DFT results

With r2SCAN+rVV10, we obtain for the reaction SiMe3(NEt2) → SiMe3* + NEt2* (with one of the surface's OH pulled off it and onto the Si, so that the unit has no bond to the surface; SiMe3(NEt2) = (diethylamino)trimethylsilane) on amorphous HfO2 surface with an OH density of 6.7 nm⁻² (surface cell area 1.19 nm²) (remark: a product has no bond to the surface, and might desorb; one patch of a glass that a learned potential made) a length of the new Si-O bond in the product of 1.65 Å and a length of the new N-Hf bond in the product of 2.18 Å.